Computed values

Formula & Symmetry & System & Theory & Electronic density of states near the Fermi level (within about 0.2 eV) [states/eV per atom] \\
\hline
MoRu7 & #187 & (11-20) surface plane, slab thickness = 6.8 Å & r²SCAN & 1.280 \\